Simulation summary

formula & space group & case & method & remark & result \\
\hline
In$_{8}$AlGaAs$_{10}$ & #8 & -1% uniaxial deformation along [010] & DFT (PBEsol) & - & mean atomic volume 27.0 A^3/atom \\
LaAgAsF & #129 & - & DFT (PBEsol) & - & electronic DOS in a window of about ±0.2 eV centered on the Fermi energy 0.029 states/eV per atom \\
LaRhAuGa2 & P4/nmm & - & DFT (PBEsol) & - & mean atomic volume 19.4 A^3/atom \\
CaPb$_{2}$Te$_{3}$ & #71 & under uniaxial strain of +1% in the [010] direction, other dimensions fixed & r2SCAN meta-GGA & - & mean nearest-neighbour (NN) spacing 3.234 Å; d$_{min}$(Ca–first shell) 3.212 Å; largest Ca–ligand distance in the first coordination shell 3.279 Å \\
SrLa$_{2}$ZrO$_{6}$ & #148 & - & HSE06 hybrid DFT & - & computed energy band gap 5.47 eV \\
Cr$_{3}$Al$_{4}$ & #139 & -1.6% isotropic strain within the (001) plane & DFT (PBEsol) & - & a-axis lattice constant 2.943 Å; unit-cell parameter c 21.09 Å; crystallographic density D$_{x}$ 4.798 g/cm^3; mean nearest-neighbour (NN) spacing 2.501 Å; d$_{min}$(Cr–first shell) 2.407 Å; largest Cr–ligand distance in the first coordination shell 2.667 Å \\
C$_{4}$F$_{6}$ & #166 & - & HSE06+D3(BJ) & doubtful & m$_{e}$* 4.07 m0 \\
yttrium oxychloride & #59 & - & MN15 & - & computed lowest direct bandgap 7.893 eV \\
CaGeSe$_{2}$ & #227 & - & DFT (PBEsol) & - & m$_{e}$* 0.26 m0 \\
Cr$_{2}$FeGaN & #123 & - & r2SCAN meta-GGA & doubtful & mean atomic volume 11.9 A^3/atom \\
Ti$_{4}$O$_{5}$ & #87 & - & DFT (PBEsol) & - & electronic DOS in a window of about ±0.2 eV centered on the Fermi energy 0.435 states/eV per atom \\
Mn$_{2}$Fe$_{4}$SiGe & #123 & - & MS0 & doubtful: it includes the strain energy of another functional's geometry & E$_{f}$ -0.24 eV per atom \\